DFT results

* Y$_{2}$O$_{3}$ (yttrium sesquioxide) in #167, (0001) surface, 10.0 Å thick: PBEsol surface energy γ 1.53 J m-2 [experiment: Y2O3 (cubic, Ia-3): mean surface energy 1.66 J/m² (surface enthalpy)]
* Hf$_{2}$CO in #166, S-on-C substitution (S$_{C}$), 25% S substitution: optB86b-vdW DOS within ~0.4 eV of E$_{F}$ 0.328 states/eV per atom